Calculated properties

GdNiSi (P4/nmm)
functional: DFT (PBEsol)
energy of formation: -0.8 eV/atom

rock-salt TiN (Fm-3m), (110) surface, 10.4 Å film
functional: DFT (PBEsol)
mean distance to the nearest neighbour: 2.043 Å
distance between the film's outermost nuclei: 8.863 Å
shortest distance between two atoms: 1.975 Å